When a vacancy of Si next to interstitial H in alpha-quartz SiO2 (space group P3221) (charge -3, atom: Si with 5 O at 1.63 to 1.84 Å, 1.8 Å from the defect) is calculated with HSE06 ΔSCF on r2SCAN geometries (remark: such values missed their lab check; an unsure alignment; the frozen core may make Si's shifts 10 to 20% too large), the Si 2p core-level binding energy shift from the defect-free crystal is -2.12 eV.

We ran HSE on extra H atom at an interstitial site near the amorphous HfO₂/amorphous InGaZn₄O₇ interface (z = 0.7 Å into a-HfO₂ (z = 0 at interface 2), nearest bonded atoms 1 O at q = +1, 1 In and 1 Zn at q = -1) (remark: one site in one model; shallow levels aren't counted) and found that its charge state stable throughout the band gap of amorphous InGaZn₄O₇ is 1 e.

When ruthenium monoaluminide (space group Pm-3m) (uniaxial tension along [100] superimposed on a constant hydrostatic pressure of 8 GPa, other stress components relaxed, stress and strain relative to the hydrostatic state) is calculated with r²SCAN, the min. Ru-Ru distance at max. stress (neighbors defined at zero strain) is 2.82 Å, the length of the longest original Ru–Ru bond at the stress maximum is 3.43 Å, the min. Al-Al distance at max. stress (neighbors defined at zero strain) is 2.82 Å, the length of the longest original Al–Al bond at the stress maximum is 3.43 Å, the shortest interatomic distance d(Ru–Al) at the highest stress for pairs that were neighbours before straining is 2.63 Å and the max. Ru-Al interatomic distance at max. stress (zero-strain neighbor list) is 2.63 Å.

When a C atom (bonded to 3 H and N; one of 4 alike) of gaseous bis(1-dimethylamino-2-methyl-2-propoxo)tin (Sn(dmamp)2) (isolated gas-phase molecule) is calculated with r2SCAN+rVV10, the length of the shortest carbon–hydrogen bond is 1.08 Å, the longest C–H bond is 1.10 Å and the C–N bond length is 1.47 Å.

We ran HSE06 (relaxed in HSE06) on hydrogen interstitial (H_i) in amorphous Ga-Zn oxide with Ga:Zn = 1:2 (156-atom model no. 6, E_F = E_CBM, chemical potential from ½H₂) (remark: a learned potential made the glass; not checked against measurements; includes a lasting rearrangement of the glass) and found that its formation energy of a hydroxyl with two nearby trapped electrons at the most stable site in charge state -1 is 0.00 eV.

We ran harmonic transition-state theory on optB88-vdW//rev-vdW-DF2 on the reaction HI* → H* + I* on Ni-terminated δ-Ni2Si(100) (axes b < a < c) (remark: the same calculation in rev-vdW-DF2 missed its lab check on barriers; the saddle is mainly another motion than the bond's breaking) and found that its log10 of the forward rate coefficient in s⁻¹ at 200 °C is 11.9, its log10 of the forward rate coefficient in s⁻¹ at 300 °C is 12.0, its log10 of the forward rate coefficient in s⁻¹ at 400 °C is 12.0, its log10 of the site-normalized backward rate constant in s⁻¹ at unit coverages, 300 °C is 0.2 and its log10 of the fraction of gas-phase collisions with the surface that lead to reaction at 300 °C is 0.0.

When the reaction Mo(CO)3* → Mo(CO)2* + CO* on Mo/N-terminated β-Mo2N(001) is calculated with harmonic transition-state theory on RPBE//rev-vdW-DF2 (remark: the saddle has no imaginary mode on a rigid slab), the log10 of the forward rate coefficient in s⁻¹ at 200 °C is 9.1, the log10 of the forward rate coefficient in s⁻¹ at 300 °C is 9.8 and the log10 of the forward rate coefficient in s⁻¹ at 400 °C is 10.2.

We ran RPA@PBEsol//r2SCAN+rVV10 on CO adsorbate on a bare silicon (100) substrate, p(2×2) buckled-dimer surface (molecularly adsorbed at 0.85 per nm²) (remark: the same calculation in CCSD(T)-corrected RPA+rSE missed its lab check) and found that its adsorption energy E_ads (negative = exothermic) is -0.48 eV.

We ran r²SCAN on the complex formed by zinc at the tin position and the hydrogen interstitial in tetragonal rutile tin(IV) oxide (charge -1, atom: O with 2 Sn at 2.00 to 2.01 Å and 1 Zn at 2.14 Å, 2.1 Å from the defect) and found that its net Bader charge on O in the ground state is -1.28 e and its change in O Bader charge relative to the perfect crystal is 0.01 e.

When bromine at the nitrogen position in wurtzite gallium mononitride (space group P6₃mc) (1E20 defects/cc, defect charge +2, free-carrier scattering off) is calculated with HSE06 (partly with r2SCAN force constants) + T-matrix and Boltzmann transport (remark: the same calculation in r2SCAN missed its lab check on dopants that give free carriers; the defect's scattering is probably a little low), the average phonon-defect relaxation rate 1/τ at 1 THz, force-constant change only is 0.054 ns⁻¹, the average phonon-defect relaxation rate 1/τ at 1.5 THz, force-constant change only is 0.31 ns⁻¹, the average phonon-defect relaxation rate 1/τ at 2 THz, force-constant change only is 1.2 ns⁻¹, the average phonon-defect relaxation rate 1/τ at 3 THz, force-constant change only is 49 ns⁻¹, the average phonon-defect relaxation rate 1/τ at 4 THz, force-constant change only is 94 ns⁻¹ and the average phonon-defect relaxation rate 1/τ at 6 THz, force-constant change only is 83 ns⁻¹.

When the gas-phase ion-pair formation e⁻ + GaMe2(O2CH) → GaMe2⁺ + O2CH⁻ + e⁻ is calculated with PBE0-D3(BJ)//ωB97X-D3(BJ) (remark: not checked against measurements), the 0 K thermochemical limit for the reaction is 7.45 eV.

When a substitutional H on an O site in amorphous gallium zinc oxide (Ga/Zn = 1/1) (mean across sites) is calculated with DD-PBE0 (remark: a learned potential made the glass; not checked against measurements), the easiest single-hop barrier for conversion of metal-bound hydrogen to hydroxyl, charge state +1 is 1.55 eV and the lowest E_m for one H jump from metal to metal, charge +1 is 1.95 eV.

We ran scalar-relativistic LDA on an isolated pair of neutral Zn and Pb atoms (lowest electronic state found, relative to the separate atoms) (remark: not checked against measurements; lacks spin-orbit coupling, which matters here) and found that its pair potential V(r) at r = 1.1 Å is 128.8 eV, its pair potential V(r) at r = 1.2 Å is 81.19 eV, its pair potential V(r) at r = 1.3 Å is 51.45 eV, its pair potential V(r) at r = 1.4 Å is 32.70 eV, its pair potential V(r) at r = 1.5 Å is 20.71 eV and its pair potential V(r) at r = 1.6 Å is 12.96 eV.

When the gas-phase dissociative electron attachment e⁻ + ZnMe(NSi2H6) → Zn(NSi2H6) + CH3⁻ is calculated with B2GP-PLYP-D3(BJ)//ωB97X-D3(BJ) (remark: not checked against measurements), the 0 K thermochemical limit for the reaction is 3.22 eV.

We ran r²SCAN on wurtzite GaN with Gd on 16.7% of the cation sites ((0001) film at -1% biaxial strain, one quasi-random Ga40Gd8N48 cell, single domain) (remark: the same calculation in r2SCAN+rVV10 missed its lab check) and found that its out-of-plane d33,f of a substrate-clamped film is 3.06 pm/V.

When the reaction Zr(NMe2)4 → Zr(NMe2)3* + NMe2* (Zr(NMe2)4 = tetrakis(dimethylamido)zirconium) at a full inhibitor layer of (dimethylamino)trimethylsilane (bound by SiMe3(NMe2) + H* → SiC3H9* + C2H7N; 3.0 per nm²) on m-ZrO₂(-111) hydroxylated with 4.5 bridging OH nm⁻² (1.33 nm² surface unit cell, gas-phase pressure of 10 Pa) is calculated with transition-state theory on optB88-vdW//r2SCAN+rVV10 (remark: not checked against measurements; a higher saddle may lie on the way; from a constrained structure, not a true saddle; other bonds change too; with estimated vibrations), the lg(k_rev/s⁻¹), T = 250 °C is -4.4.

We ran r²SCAN on Hf₀.₅Zr₀.₅O₂ (Pca2₁) doped with Ge at 6.25% of the cation sublattice ((001) growth plane, +1% biaxial strain, disorder represented by a single quasi-random Hf₁₅Zr₁₅Ge₂O₆₄ supercell) (remark: not checked against measurements) and found that its lattice parameter a is 5.355 Å, its lattice constant b is 5.079 Å and its c is 5.039 Å.

We ran HSE on Fe on Ga's site with added H near the interface of amorphous SiO₂ on amorphous InGaZnO₄ (model 2) (4.1 Å into the a-InGaZnO₄ from interface 1) (remark: one site in one model; shallow levels aren't counted) and found that its stable charge state q at E_F = E_V (amorphous InGaZnO₄) is 2 e and its equilibrium defect charge in the n-type limit, E_F = E_C of amorphous InGaZnO₄ is 1 e.

We ran optB88-vdW//rev-vdW-DF2 on the reaction cyclo[C(CH2CH3)CH2CH2CH2CH]* → cyclo[C(CH2CH3)CH2CH2CHCH]* + H* on Si-terminated CoSi2(111) (remark: not checked against measurements) and found that its reaction energy relative to isolated adsorbed species, without coadsorbate interactions is -0.02 eV.

We ran r2SCAN+rVV10//rev-vdW-DF2 on CH₂CHCHCH₂ adsorbed on Mo(110) (simulation cell of 1.12 nm² in the surface plane) and found that its mean energy of adsorption per adsorbed species at 0.9 nm⁻² (more negative = stronger binding, zero = unbound) is -3.27 eV, its mean energy of adsorption per adsorbed species at 1.8 nm⁻² (more negative = stronger binding, zero = unbound) is -3.22 eV, its mean energy of adsorption per adsorbed species at 2.7 nm⁻² (more negative = stronger binding, zero = unbound) is -3.12 eV and its mean energy of adsorption per adsorbed species at 3.6 nm⁻² (more negative = stronger binding, zero = unbound) is -2.94 eV.

When CH₃C adsorbed on Ru(0001) (simulation cell of 1.02 nm² in the surface plane) is calculated with optB88-vdW//rev-vdW-DF2, the mean reaction energy per adsorbate for forming the adlayer from CH₄(g) and H₂(g), at 1.0 nm⁻² is 0.83 eV, the mean reaction energy per adsorbate for forming the adlayer from CH₄(g) and H₂(g), at 2.9 nm⁻² is 0.87 eV, the mean reaction energy per adsorbate for forming the adlayer from CH₄(g) and H₂(g), at 3.9 nm⁻² is 0.89 eV, the mean reaction energy per adsorbate for forming the adlayer from CH₄(g) and H₂(g), at 5.9 nm⁻² is 0.95 eV, the mean reaction energy per adsorbate for forming the adlayer from CH₄(g) and H₂(g), at 6.9 nm⁻² is 0.97 eV and the mean reaction energy per adsorbate for forming the adlayer from CH₄(g) and H₂(g), at 7.9 nm⁻² is 1.00 eV.

When the Al–Pd pair (neutral atoms, isolated) (lowest electronic state found, interaction energy divided by the bare nuclear Coulomb repulsion) is calculated with scalar-relativistic r2SCAN (remark: not checked against measurements), the Coulomb screening function at an internuclear distance of 0.5 Å is 0.0658, the Coulomb screening function at an internuclear distance of 0.6 Å is 0.0449, the Coulomb screening function at an internuclear distance of 0.7 Å is 0.0317, the Coulomb screening function at an internuclear distance of 0.8 Å is 0.0227, the Coulomb screening function at an internuclear distance of 0.9 Å is 0.0162 and the Coulomb screening function at an internuclear distance of 1 Å is 0.0112.

We ran HSE06 on r2SCAN geometries on a Ga atom (with a share of the trapped electrons; neighbours O at 1.89, 1.94 and 1.95 Å; nearest metal Ga at 2.37 Å; 3.26 Å from the defect) at interstitial H (charge -1; as a hydroxyl; nearest metals Ga at 2.4 Å, Ga at 2.7 Å, Ga at 2.8 Å, Ga at 2.9 Å and Ga at 3.1 Å) in amorphous Ga₂O₃ (a-Ga₂O₃) (remark: such values missed their lab check; a learned potential made the glass; metals trap two of the electrons, and in HSE06 such forms are almost never as stable as charge +1; the sign means little, as η is near 1) and found that its ⁷¹Ga NMR quadrupolar coupling parameter C_Q is -23.4 MHz and its EFG tensor asymmetry is 0.96.

When B_Mo in MoSi₂(110) (tetragonal, Mo/Si termination, site depth 0.1 Å) (boron relaxes away from the ideal site) is calculated with rev-vdW-DF2 (remark: this method missed its lab check on pure metals; reference state: metastable, as the impurity lies lower away from the site), the solute segregation energy (zero at the corresponding site 4.6 Å deep, negative where this site is more stable) is -2.83 eV.

When Ti(CH3CH(CH2)O) adsorbed on Si/Ti-terminated C54-TiSi2(131) (axes a < b < c) is calculated with rev-vdW-DF2 (remark: this method missed its lab check), the formation energy taking Ti(s), CH₄(g), H₂O(g) and H₂(g) as the reference states is 0.44 eV.

We ran r2SCAN-D4/SMD//B3LYP-D4 on the aqueous oxidation of the Si-H bond of Si-H on the dimer of a nine-atom cage cut from Si(100) and capped with H (a cluster model of silicon) by H2O2 (stepwise oxidative pathway, 1 M etchant, 3 added explicit waters) (remark: this method missed its lab check; the change with temperature is unreliable) and found that its log10 of the pseudo-first-order Eyring rate constant per bond in s⁻¹ at 80 °C and 1 mol/L etchant is -2.7.

When Y-doped ferroelectric orthorhombic HfO₂ (Pca2_1, 12.5% of cation sites) with charge-compensating vacancies on 3.12% of the O sites and the dopants successively filling adjacent cation planes perpendicular to the a axis (Hf₂₈Y₄O₆₂ cell at zero stress, coherent polarization reversal in which polar layers become spacers and vice versa) is calculated with GGA-PBEsol (remark: the same calculation in r2SCAN+rVV10 missed its lab check; real films switch at far lower fields), the intrinsic coercive field from max. dE/dP along the path, forward switching is 9.1 MV/cm and the backward-switching intrinsic E_c, from the steepest gradient of the energy–polarization path is 7.7 MV/cm.

When the Cl–Cr pair (neutral atoms, isolated) (lowest-lying state found, taken as positive with the positive pole at Cr) is calculated with scalar-relativistic r2SCAN, the dipole moment at a separation of 0.5 Å is 3.14 D, the dipole moment at a separation of 0.6 Å is 2.35 D, the dipole moment at a separation of 0.7 Å is 2.26 D, the dipole moment at a separation of 0.8 Å is 1.94 D, the dipole moment at a separation of 0.9 Å is 2.11 D and the dipole moment at a separation of 1 Å is 1.53 D.

We ran RPBE+D4 on Co substituting for Si at the coincidence interface of Si-terminated CoSi2(111) with two sheets of graphene (one antisite atom every 1.10 nm², supercell of 3:7 surface cells, 10.9° in-plane rotation, 0.1% and 0.1% strain on the graphene side) (remark: the same calculation in r2SCAN missed its lab check; an idealized interface, with no sites tried inside the graphene) and found that its Rice–Wang strengthening energy per antisite atom on the CoSi₂ fracture surface (positive if strengthening, negative if embrittling) is -0.05 eV.

When CH₂OH/IrSi(011), Si-terminated, axes b < a < c is calculated with rev-vdW-DF2 (remark: this method missed its lab check), the ΔE_f (vs. CH₄(g), H₂O(g), H₂(g)) is 0.80 eV.

When the reaction AlCpI2* → AlI2* + (Cp)* on Al/Co-terminated CoAl(110) is calculated with harmonic transition-state theory on rev-vdW-DF2 (remark: this method missed its lab check on barriers; a bond is so stretched that an adsorbate may be little more than its pieces; close to its periodic image, so may depend on the cell's size; the barrier may be far too high, as the path may not begin at the reactant's lowest pose; only an estimate, as no saddle converged), the log10 of the forward rate coefficient in s⁻¹ at 200 °C is 5.5, the log10 of the forward rate coefficient in s⁻¹ at 300 °C is 6.9 and the log10 of the forward rate coefficient in s⁻¹ at 400 °C is 7.9.

We ran optB88-vdW//rev-vdW-DF2 on the reaction TiI4(g) + 4/3 SiH3N(CH3)2(g) → TiSi(s) + 1/3 SiI4(g) + 4/3 HN(CH3)2(g) + 8/3 HI(g) (remark: this method missed its lab check, putting depositions too far uphill) and found that its reaction energy (electronic) is 2.65 eV, its reaction free energy ΔG(T = 200 °C, p_i = 1 bar for each gas) is 1.51 eV, its reaction free energy ΔG(T = 300 °C, p_i = 1 bar for each gas) is 1.28 eV and its reaction free energy ΔG(T = 400 °C, p_i = 1 bar for each gas) is 1.06 eV.